## Sn3S4Se2 in Cm, freestanding sheet, 2 layers
vdW-DF-cx results
remark: doubtful
ionisation energy: 6.34 eV

## Cd2SeTe in P3m1, (11-20) surface, 6.8 Å film
r2SCAN results
ionisation energy: 5.87 eV

## ZnMg5O6 in C2/m
SevenNet-l3i5 (machine-learned potential) results
V/N: 9.7 Å³/atom

## GaIn3Sb2P2 in Amm2
HSE06 results
remark: doubtful: it includes the strain energy of another functional's geometry
ΔE_mix vs. Amm2 In3GaSb4 and Amm2 In3GaP4: 60.12 meV per atom

## C11b tungsten disilicide(001), 15.6 Å film
PW91 results
E_vac − E_F: 4.52 eV
measured: WSi2 (I4/mmm): work function 4.62 eV

## In3AlSe4 in P1, freestanding sheet, 1 layer
PBE0@PBE results
calculated VBM–CBM gap: 3.05 eV

## Sn2HfS5Se in Cm
LDA results
remark: doubtful: it includes the strain energy of another functional's geometry
ΔH_f: -0.82 eV atom⁻¹

## Sn2Mo(0001) in P6222, 12.3 Å film
PBEsol results
E_vac − E_F: 4.29 eV